Calculated properties

Within r²SCAN+rVV10, tetragonal Co1 Ga7 In8 Sb16 (space group I-42m) is found to have a compression modulus of 50 GPa. orthorhombic As1 Ga1 Mg2 N4 (space group Pmn21) was studied in r2SCAN meta-GGA, where its atomic volume equals 11.8 Å^3/atom. Ag2MgSiO4 (space group Pc) was studied in HSE06 hybrid DFT, where its ΔE_f equals -1.84 eV atom⁻¹. Within r²SCAN+rVV10, the (20-1) surface plane of monoclinic As3 Sb1 Sn2 Zn2 (space group C2) (remark: may be polar) is found to have a surface energy σ of 0.83 J/m^2.